Formula	Symmetry	Case	Theory	Remark	Result
MgCu3Zn2	P6_3/mmc	(10-10)-oriented surface, t_film = 3.6 Å	HSE03	doubtful: it includes the strain energy of another functional's geometry	surface formation energy 1.2 J/m²
Nb5Mo4	P-3m1	(0001)-oriented surface, t_film = 8.3 Å	r²SCAN+SOC	-	work function φ 3.8 eV
Ta2Cr2O11	R-3m	two-dimensional structure, number of layers: 2	r²SCAN+D3(BJ)	-	cleavage energy 0.4 J/m²
AlSiO3	P-31m	(10-10) surface, 16.4 Å film	r²SCAN	-	surface formation energy 1.6 J/m²
YScN2	R3m	As_N defect (site 8 of 8), on 1 of 24 sublattice sites	r²SCAN+D3(BJ)-ATM	doubtful: it includes the strain energy of another functional's geometry	substitution energy 3.4 eV
NaLiO2	P6_3/mmc	(11-20)-oriented surface, t_film = 8.2 Å	WC	doubtful: it includes the strain energy of another functional's geometry	surface formation energy 0.8 J/m²
W2O3I4	P-1	Se_I defect (site 3 of 3), on 1 of 16 sublattice sites	rVV10	doubtful: the cell isn't fully relaxed	net spin magnetic moment per cell 0.945 μ_B; largest on-site spin moment 0.376 μ_B
KLi2F3	I4/mmm	V_Li^{0} defect, 54-atom cell, chemical potentials of the pure elements	SevenNet-l3i5 (machine-learned potential)	-	formation enthalpy 4.2 eV
Sb4SSeTe4	-	neutral Te vacancy (site 1 of 4) in a sheet, 20-atom cell	PBEsol	doubtful	EA 4.3 eV
NaGeP	R3m	V_P^{0} defect, 48-atom supercell	HSE06	-	calculated energy of the lowest unoccupied state relative to the highest occupied state 0.000 eV
Ca2La2Ru	P4/mmm	V_Ca^{0} defect (12-fold site), 30-atom cell, chemical potentials of the pure elements	r²SCAN+SOC	doubtful: it includes the strain energy of another functional's geometry	formation enthalpy 0.9 eV
Cu2Al3	P-3m1	Ge_Al defect (6-fold site), on 1 of 18 sublattice sites	HSE06	-	substitution energy 1.0 eV
Cd4HfSnO8	P2/m	neutral Cd interstitial, 28-atom cell, from the pure elements	r²SCAN	doubtful	formation enthalpy 4.5 eV
LiTaO2	P6_3/mmc	(11-20)-oriented surface, t_film = 7.2 Å	LDA	-	EA 2.9 eV
La2Cu2O5	Pbam	(0 1 0)-oriented surface, t_film = 5.2 Å	r²SCAN	-	electronic DOS in a window of about ±0.2 eV centered on the Fermi energy 0.301 states/eV per atom
TiCu2Al	Fm-3m	In_Al defect, on 1 of 8 sublattice sites	PBEsol	-	electronic DOS in a window of about ±0.4 eV centered on the Fermi energy 0.475 states/eV per atom
Pb8S2TeSe5	I4/mmm	-	HSE06	-	atomic volume 29 Å^3/atom
CsInBiH	P3m1	(11-20)-oriented surface, t_film = 9.5 Å	PBEsol	-	EA 2.7 eV
Y5Ir2Ga	Fmmm	Zn substituting for Ga, 1 in 4	r²SCAN	-	electronic DOS in a window of about ±0.4 eV centered on the Fermi energy 0.864 states/eV per atom
Nb2Cu3Al	P6_3/mmc	(10-10)-oriented surface, t_film = 4.3 Å	PBEsol	doubtful	electronic DOS in a window of about ±0.2 eV centered on the Fermi energy 0.763 states/eV per atom
Mg2ZrTiO6	P4mm	-	r²SCAN	-	lattice parameter along the a axis 3.813 angstrom; c-axis lattice parameter 10.40 angstrom
Hf2O	Pnnm	(0 1 0)-oriented surface, t_film = 8.5 Å	TM	-	work function φ 4.0 eV
In8P6AsSb	Amm2	neutral In vacancy (next to 1 As, 2 P and 1 Sb), 32-atom cell, from the pure elements	MS0	doubtful: it includes the strain energy of another functional's geometry	formation enthalpy 2.6 eV
Ag2PdSnF8	P-1	(110) surface, 3.7 Å film	vdW-DF-cx	-	EA 5.4 eV